Computed values

Q: What does DFT-PBEsol give for MgGa<sub>5</sub>O<sub>8</sub> in F-43m?
A: The Poisson's ratio (Hill average) is 0.333, the longitudinal speed of sound in a polycrystal is 6.849 km/s, the transverse speed of sound in a polycrystal is 3.424 km/s and the elastic Debye temperature is 518.8 K.

Q: What does PET-OMAD-S (machine-learned potential) give for Ca<sub>6</sub>Mg<sub>3</sub>Ag<sub>2</sub>Au in Cmmm?
A: The shear modulus (Hill average) is 16.66 GPa, the Young's modulus (Hill average) is 42.81 GPa, the highest zone-centre vibration of the computed cell is 199.5 cm⁻¹, the energy of mixing from Ca2MgAu and Ca2MgAg in the P4/mmm structure is -1.228 meV/atom, the Poisson's ratio (Hill average) is 0.285 and the longitudinal speed of sound in a polycrystal is 3.831 km/s.

Task: estimate the BEEF-vdW result for TiW2Sb in P42/mmc.
Answer: theoretical band gap 0.0 eV

Q: What does r²SCAN+D4 give for Ba6In4AsP7 in P1?
A: The mean electron mass is 0.43 electron masses.

Task: estimate the DFT-r2SCAN result for Cs<sub>2</sub>KRbCa<sub>4</sub>Sb<sub>4</sub> in I4mm (-0.5% uniaxial strain along [100]).
Answer: energy relative to the unstrained cell 0.106 meV/atom and uniaxial stress, positive in tension -0.163 GPa

Q: What does DFT-r2SCAN give for CdHgO<sub>2</sub> in P6<sub>3</sub>/mmc (remark: doubtful)?
A: The mean electronic relative permittivity is 5.061 and the long-wavelength refractive index (mean over directions) is 2.250.

Task: estimate the TM result for Ti2Nb4CN5 in P3m1 (remark: doubtful: it includes the strain energy of another functional's geometry).
Answer: energy of formation -1.2 eV per atom

Task: estimate the DFT-PBEsol result for SrZrF<sub>6</sub> in P312 (remark: doubtful).
Answer: mean electron mass 7.97 electron masses

Q: What does DFT-PBEsol give for ScAl<sub>5</sub>N<sub>6</sub> in P-4m2 (+1.6% biaxial strain in the (110) plane, other dimensions held)?
A: The theoretical band gap is 2.6 eV.

Q: What does vdW-DF2 give for PdPtSb<sub>2</sub> in P-3m1?
A: The density of states within about 0.2 eV of the Fermi level is 0.543 states/eV per atom.

Task: estimate the DFT-PBEsol result for TiGeSi in C2/c.
Answer: volume 15 Å³ per atom

Task: estimate the DFT (LDA) result for Sc<sub>4</sub>As<sub>3</sub>S in Cmmm.
Answer: density of states within about 0.2 eV of the Fermi level 0.229 states/eV per atom

Task: estimate the DFT-r2SCAN result for MgZnAl in Cmcm.
Answer: volume 18 Å³ per atom

Q: What does DFT-r2SCAN give for Pt3Ag in P-6m2?
A: The resistivity from phonons at 300 K (in the basal plane) is 9.520 μΩ cm, the resistivity from phonons at 300 K (along c) is 19.26 μΩ cm, the electron-phonon coupling constant λ is 0.482 and the electrons' mean free path at 300 K is 6.718 nm.

Q: What does SevenNet-0+D3(BJ) (machine-learned potential) give for GaB<sub>3</sub>As<sub>3</sub>Sb in P3m1?
A: The energy of formation is 0.1 eV per atom.

Q: What does DFT-HSE06 give for Ti2RhAl5 in Cmmm?
A: The theoretical band gap is 0.0 eV.